Computed values

Within r2SCAN, the (010) facet of LaCO in C2/m (t$_{film}$ = 4.0 Å) is found to have a calculated minimum direct band gap of 4.078 eV.